crystal, space group, system, theory, remark, result
rhombohedral TaVMoC₂, R3m, "neutral antisite Mo on the vanadium sublattice, 35-atom cell, from the pure elements", hybrid DFT (HSE06), doubtful: it includes the strain energy of another functional's geometry, defect formation energy 1.35 eV
Al2B4N5P, R3, "sheet, 2 layers", DFT (r2SCAN), -, theoretical E_gap 1.38 eV
(110) tetragonal ordered LaIn₀.₅Ga₀.₅ surface, P4/mmm, 10.7 Å film, DFT (r2SCAN), -, average distance from each atom to its closest neighbor 3.277 Å; film thickness (nucleus to nucleus) 8.456 Å; shortest interatomic distance 3.192 Å
(100) tetragonal PrCu₂Si₂ surface, I4/mmm, 4.0 Å film, DFT (r2SCAN), -, workfunction 3.72 eV
rhombohedral Ca₂Pd₃Zn, R3̄m, "Zr incorporated on the Ca sublattice, 1 in 8", r2SCAN+SOC, -, energy of substitution 1.04 eV
Ga4Al3P4As3, R3m, -, DFT (r2SCAN), -, theoretical widest band gap in the vicinity of the Fermi level 1.625 eV; theoretical energy separation between the highest filled and lowest empty states 1.625 eV
Sr6SiGeO2, Pmn21, -, DFT-PBEsol, -, E_form -1.44 eV atom⁻¹
rhombohedral Ti₄Co₃, R3̄, "neutral vacant Ti site (next to 7 Co and 7 Ti), 28-atom cell", PBEsol+DMFT, -, largest local d moment surviving at long times in the paramagnet 0.523 Bohr magnetons; highest instantaneous on-site magnetic moment of the d electrons 1.739 Bohr magnetons
(110) tetragonal Fe₄Co₃Pd surface, I4₁/amd, 8.1 Å film, DFT-PBEsol, -, workfunction 4.90 eV
orthorhombic CaNi₂O₅, Cmcm, -, PBEsol+SOC, not the ground state, mean density of states in a window of roughly ±0.4 eV centred on E_F 0.552 states/eV per atom; largest atomic spin magnetic moment 0.858 Bohr magnetons; largest absolute orbital contribution to an atom's magnetic moment 0.072 Bohr magnetons
MnNi2Cu, I4/mmm, "(100) surface, 5.4 Å film", PBEsol+DMFT, -, largest local d moment surviving at long times in the paramagnet 3.825 Bohr magnetons; highest instantaneous on-site magnetic moment of the d electrons 3.915 Bohr magnetons
Ba2Al, C2/m, "(110) surface, 8.8 Å film", r2SCAN+rVV10, doubtful: it includes the strain energy of another functional's geometry, surface energy per unit area 0.37 J m⁻²
tetragonal HfZr₂SnO₈, P4̄2m, -, MACE-MPA-0 (machine-learned potential), -, Voigt–Reuss–Hill shear modulus 42.23 GPa; VRH-averaged elastic modulus E 119.1 GPa; maximum zone-centre vibrational frequency of the computational cell 712.7 cm^-1; formation energy referenced to the P4̄3m phases of Zr₃SnO₈ and Hf₃SnO₈ 1.917 meV per atom; Hill-averaged Poisson ratio 0.410; isotropic aggregate V_P 6.161 km s⁻¹
trigonal Ca₃Mg₂Cu₂As₄, P3̄m1, "Sc incorporated on the Ca sublattice (9-fold site), 1 in 9", DD-r2SCANH, -, theoretical energy separation between the highest filled and lowest empty states 0.000 eV
rhombohedral calcium nitride bromide (Ca₂NBr), R3̄m, "(112̄0) slab, 5.5 Å film", HSE06@PBE, -, theoretical E_gap 1.42 eV
tetragonal Nb₄RhPt₃, P4/mmm, "Ti incorporated on the Nb sublattice (next to 4 Nb and 8 Pt), 1 in 16", DFT-PBEsol, doubtful, energy of substitution -0.50 eV
RuGa2, Fddd, "(001) surface, 6.5 Å film", hybrid DFT (HSE06), -, workfunction 4.35 eV
thortveitite-type scandium pyrosilicate, -, "Ru incorporated on the Si sublattice, 1 in 8", mBEEF, doubtful: it includes the strain energy of another functional's geometry, energy of substitution 7.26 eV
tetragonal ordered GaAs₀.₈Sb₀.₂, I4̄m2, -, DFT-PBEsol, -, E_form -0.26 eV atom⁻¹
orthorhombic WV₂IrO₈, Imm2, "neutral vacant O site (site 2 of 4), 36-atom cell, from the pure elements", hybrid DFT (HSE06), doubtful: it includes the strain energy of another functional's geometry, defect formation energy 4.30 eV
(001) orthorhombic Ca₃TaN₃ surface, Cmcm, 12.7 Å film, hybrid DFT (HSE06), -, theoretical E_gap 0.65 eV
(100) tetragonal Rb₂HgGeSe₄ surface, I4̄, 11.6 Å film, N12-SX, -, electron affinity χ 3.42 eV
triclinic Y₆As₂SbBi₃, P1̄, -, r2SCAN+SOC, -, mean density of states in a window of roughly ±0.4 eV centred on E_F 0.162 states/eV per atom
orthorhombic VNiGe, Pnma, -, hybrid DFT (HSE06), doubtful: it includes the strain energy of another functional's geometry, E_form -0.37 eV atom⁻¹